Crystal; Case; Functional; Remark; Energy difference ΔE with respect to N at the surface adsorption site [eV]
subsurface interstitial N under the Ni/Si-terminated NiSi(010) surface; axes b < a < c, the most weakly bound atom of an adsorbed layer of 10.4 N atoms/nm² (6 per cell), with the others left on the surface, most stable site 2.15 to 4.3 Å deep; BEEF-vdW on rescaled rev-vdW-DF2 geometries; the same calculation in rev-vdW-DF2 missed its lab check on pure metals; 1.62
subsurface interstitial N in the ferromagnetic Co(0001) slab; least tightly bound of 2 adsorbed N per cell (4.2 per nm²), incorporated at its most favorable site 2.15 to 4.3 Å into the slab, with the others kept on the surface; r2SCAN+rVV10 on rescaled rev-vdW-DF2 geometries; the same calculation in rev-vdW-DF2 missed its lab check on pure metals; 0.86
interstitial N in the subsurface of Al/Rh-terminated RhAl(110); weakest-bound N at 5.3 atoms/nm² (4/cell), most stable subsurface site at depth ≤ 2.15 Å, others still adsorbed; rev-vdW-DF2; "this method missed its lab check on pure metals; reference state: metastable, as a structure with two adatoms bonded lies lower"; 0.97